- V_O near the a-Al₂O₃/β-Ga₂O₃(-201) interface, 0.8 Å into the β-Ga2O3 from interface 2, at a site bonded to 3 Ga: HISS (remark: one site in one model; includes a wider rearrangement of the stack; the same calculation in HSE06 missed its lab check) thermodynamic transition level ε(+2/0) relative to the β-Ga₂O₃ VBM 3.95 eV